Cu2O(100) slab with 5.6 bridge-bonded OH per nm² (native Cu oxide model), reaction O-H* + Zr(NMe2)4 → O-Zr(NMe2)3* + HNMe2 (Zr(NMe2)4 = tetrakis(dimethylamido)zirconium), 1.43 nm² cell by optB88-vdW//r²SCAN+rVV10 (remark: not checked against measurements) → ΔE_r for forming the adsorbed products from the non-interacting reactants -2.31 eV, reaction energy to the fully separated products, referenced to the separated reactants -1.76 eV, reaction energy for desorption of the gaseous product 0.55 eV
amorphous SiO2 with 4.1×10¹⁴ OH/cm², reaction O-H* + AlMe2(OiPr) → O-AlMe(OiPr)* + CH4 (AlMe2(OiPr) = isopropoxodimethylaluminium) at a full inhibitor layer of acetic acid (bound by AcOH + OH* → C2H3O2* + H2O; 3.4 per nm²), 1.45 nm² cell by optB88-vdW//r²SCAN+rVV10 (remark: not checked against measurements; one patch of a glass that a learned potential made; the separated products may be too high; the slab has a lower form) → reaction energy to the fully separated products, referenced to the separated reactants -2.44 eV
Ru(CH3)Cl(CO)3* + H* -> RuCl(CO)3* + CH4* on Ru (0001) by optB88-vdW//rev-vdW-DF2 (remark: this method puts whole depositions too far uphill) → surface reaction energy ΔE, each adsorbate in its own cell -0.39 eV
surface reaction AlFI_ads → AlI_ads + F_ads on NiAl(110), Al/Ni termination by rev-vdW-DF2 (remark: this method puts whole depositions too far uphill) → surface reaction energy ΔE, each adsorbate in its own cell 0.75 eV
Si(100)-(2×1) with two Cl per dimer, one on each dimer atom, reaction Mo(CO)6 → Mo(CO)5* + CO, 1.18 nm² cell by HSE06-D3(BJ)//r²SCAN+rVV10 (remark: not checked against measurements) → ΔE_r for forming the adsorbed products from the non-interacting reactants 0.71 eV, reaction energy to the fully separated products, referenced to the separated reactants 0.87 eV, reaction energy for desorption of the gaseous product 0.16 eV
the reaction CH3CH* → CH3* + CH* on Rh(211) by r²SCAN+rVV10//rev-vdW-DF2 (remark: not checked against measurements; the slab's lower magnetic state isn't used) → surface reaction energy ΔE, each adsorbate in its own cell -0.57 eV
on Mo(321), the step Mo((CH3)3CN)(a) → Mo(a) + (CH3)3CN(a) by rev-vdW-DF2 (remark: this method puts whole depositions too far uphill) → surface reaction energy ΔE, each adsorbate in its own cell 0.09 eV
the reaction Ir(CH2CHCH2)* → Ir* + CH2CHCH2* on Ir(111) by RPBE//rev-vdW-DF2 (remark: this method puts whole depositions too far uphill) → surface reaction energy ΔE, each adsorbate in its own cell 1.06 eV
the reaction NbH(Cp)* → NbH* + (Cp)* on Si-terminated NbSi2(10-12) by r²SCAN+rVV10//rev-vdW-DF2 (remark: this method puts whole depositions too far uphill; the surface itself rearranges) → surface reaction energy ΔE, each adsorbate in its own cell 2.25 eV
reaction Al(C2H5)2(Cp)* → Al(C2H5)(Cp)* + C2H5* on Al-terminated Al3Ti(110) by rev-vdW-DF2 (remark: this method puts whole depositions too far uphill) → surface reaction energy ΔE, each adsorbate in its own cell -0.36 eV
clean tungsten (110) surface, reaction Zr(NMe2)4 → C8H23N4Zr* + H* (by C-H scission; Zr(NMe2)4 = tetrakis(dimethylamido)zirconium) at a full inhibitor layer of butanethiol (bound by BuSH → C4H9* + S* + ½ H2; 2.7 per nm²), less one molecule per cell,, 1.48 nm² cell by r²SCAN+rVV10 (remark: not checked against measurements; other bonds change too) → ΔE_r for forming the adsorbed products from the non-interacting reactants -1.80 eV
amorphous SiOₓ with x = 1.75 (modelled as Si40O70), reaction Si-O + H2O → Si-OH + H-O of one molecule with one Si-O bond, mean over 3 typical bonds by r²SCAN on r²SCAN+rVV10 geometries (remark: the same calculation in r2SCAN+rVV10 missed its lab check on reaction energies; the glass is a bond-switching model) → energy of reaction from the separated gas molecule and glass, negative when energetically favored 0.79 eV
clean copper (111) surface, reaction SiH2I2 → SiHI2* + H*, 0.88 nm² cell by r²SCAN+rVV10 (remark: not checked against measurements) → ΔE_r for forming the adsorbed products from the non-interacting reactants -1.69 eV
surface reaction CoH(PF3)2_ads → Co(PF3)2_ads + H_ads on CoAl(110), Al/Co termination by rev-vdW-DF2 (remark: this method puts whole depositions too far uphill) → surface reaction energy ΔE, each adsorbate in its own cell -0.26 eV
SiC (4H polytype, (0001) surface, one H bound to each top Si), reaction Si-H* + MoO2Cl2 → Si-Cl* + MoHO2Cl, 0.98 nm² cell by optB88-vdW//r²SCAN+rVV10 (remark: not checked against measurements; on the hexagonally stacked one of this polytype's two terraces) → ΔE_r for forming the adsorbed products from the non-interacting reactants 0.08 eV, reaction energy to the fully separated products, referenced to the separated reactants 0.40 eV, reaction energy for desorption of the gaseous product 0.32 eV
amorphous HfO2 with 6.7×10¹⁴ OH/cm², reaction O-H* + HfCp(NMe2)3 → O-Hf(NMe2)3* + CpH (HfCp(NMe2)3 = (cyclopentadienyl)tris(dimethylamido)hafnium), 1.19 nm² cell by ωB97M-V//r²SCAN+rVV10 (remark: not checked against measurements; one patch of a glass that a learned potential made; other bonds change too) → ΔE_r for forming the adsorbed products from the non-interacting reactants -0.84 eV, reaction energy to the fully separated products, referenced to the separated reactants -0.30 eV, reaction energy for desorption of the gaseous product 0.54 eV